Calculated properties

Within DFT-LDA, ScNi6C2TeS (space group Pm) is found to have a volume of 12.7 Å³/atom.
In2GaAlO4 (space group P-3m1) was studied in revPBE+D3, where its theoretical gap between the highest occupied and lowest unoccupied levels equals 0.000 eV.
Within PBE+rVV10L, the δ1-molybdenum mononitride (11-20) surface (10.1 Å slab) (remark: doubtful: it includes the strain energy of another functional's geometry) is found to have a γ_surf of 2.30 J/m^2.
the NiAs-type chromium antimonide (10-10) surface (10.4 Å slab) was studied in DFT-LDA, where its work function Φ equals 5.04 eV.
A neutral P-site vacancy in zinc-blende boron phosphide (space group F-43m) (32-atom cell, B-rich growth conditions) was studied in LAK (remark: doubtful: it includes the strain energy of another functional's geometry), where its ΔEf equals 5.12 eV.
Within DFT-LDA, CuAg3O2 (space group R-3m) is found to have a heat of formation of -0.25 eV per atom.
CdHgSTe (space group R3m) was studied in GGA-PBEsol, where its a equals 4.370 Å and its lattice constant c equals 21.43 Å.
Within SevenNet-0 (machine-learned potential), PtNiAl3 (space group P3m1) is found to have a minimum optical phonon frequency ω_min at the Γ point (imaginary modes negative) of 109.9 1/cm.
Within HSE, the (11-20) surface of MgScAlO4 (space group R3m) (8.2 Å film) is found to have a theoretical band gap Eg of 5.04 eV.
Within DFT-LDA, the (001) surface of FeB4 (space group Pnnm) (9.0 Å film) (remark: doubtful) is found to have a work function Φ of 5.66 eV.
ordered Ta1.5Nb0.5O5 (space group Amm2) was studied in HSE06@PBE, where its theoretical largest gap near EF equals 4.625 eV and its theoretical gap between the highest occupied and lowest unoccupied levels equals 4.625 eV.
The (11-20) surface of Ta2BP (space group R-3m) (10.0 Å film) was studied in r²SCAN, where its density of electronic states g(E) within roughly 0.2 eV on either side of the Fermi level equals 0.309 states/eV per atom.